We ran HSEsol on Ti2MgBi2PbO9 (space group P1, no. 1) and found that its calculated band gap Eg is 3.2 eV.

When WCuBa2O6 (space group I4/mmm, no. 139) (temperature: 300) is calculated with Boltzmann equation in r2SCAN+U, the r2SCAN+U average phonon linewidth-to-frequency ratio at room temperature is 2.1 % and the proportion of κ_lat due to intermode phonon tunnelling at room temperature (Boltzmann transport, r²SCAN+U) is 5.94 %.

When Pt7NiSi4 (space group P-42m, no. 111) is calculated with r2SCAN, harmonic, the softest optical mode frequency at the Γ point (r2SCAN, negative for an unstable mode) is 85 1/cm, the highest zone-centre mode frequency from r²SCAN, neglecting LO–TO splitting is 438 1/cm, the r2SCAN minimum phonon frequency ω_min over cell-doubling modes (< 0 if imaginary) is 54 1/cm, the frequency of the most unstable phonon mode from r2SCAN (negative, or 0 if all modes are stable) is 0 1/cm, the phonon cutoff frequency from r2SCAN is 438 1/cm and the mode-averaged phonon frequency ω_avg from the r2SCAN meta-GGA is 197 1/cm.

We ran derived from AMSET without the carriers' screening of phonons (r2SCAN's bands fitted to HSE06's, with spin-orbit coupling), and from the phonons' Boltzmann equation (r2SCAN) on ordered Hg0.5Zn0.5Te (space group Pna2_1, no. 33) and found that its maximum p-type thermoelectric figure of merit at 900 K (κL scaled from 300 K) is 1.60.

We ran Boltzmann equation in r2SCAN on Sc2Lu2C3 (space group I2_13, no. 199) (temperature: 300) and found that its average κL at room temperature (BTE, r2SCAN) is 5.30 W m⁻¹ K⁻¹, its lattice contribution to the thermal conductivity along the least conducting axis at room temperature, calculated by solving the BTE with the r²SCAN functional is 5.30 W m⁻¹ K⁻¹, its lattice thermal conductivity anisotropy ratio κ_max/κ_min at room temperature (BTE, r2SCAN) is 1.00, its mean relative phonon linewidth at room temperature (BTE, r2SCAN) is 1.59 % and its ratio of coherence conductivity κc to total lattice thermal conductivity κL at room temperature (BTE with the r2SCAN functional) is 6.59 %.

When Al4Mn5CdAs4Se6 (space group R3m, no. 160) is calculated with HSE06, the calculated lowest direct bandgap is 0.86 eV.

When Ga2ZnPt2Ge (space group Pnma, no. 62) is calculated with r2SCAN, the calculated band gap Eg is 0.0 eV.

When Os2Y5Si (space group I4/mcm, no. 140) is calculated with r2SCAN, the volume is 25 Å³ per atom.